Simulation summary

A neutral Ga-site vacancy (VGa) in LaGa2 (space group P6/mmm) (24 atoms/cell) was studied in PBEsol, where its electronic density of states near the Fermi level (within about 0.4 eV) equals 0.663 states/eV per atom.